Simulation summary

With DFT (r2SCAN), we obtain for TiWC2 (P63/mmc) a −ΔE_rxn with solid Ni of 0.00 eV per Ni atom and a weight gain in the first step of nickel uptake of 0.0 %.